Calculated properties

RPBE on r2SCAN geometries predicts that dissolved Ge in Hf (P63/mmc) (remark: the same calculation in r2SCAN missed its lab check on differences between solutes) has an equilibrium activation energy of diffusion by vacancies, from its most stable site of 2.84 eV.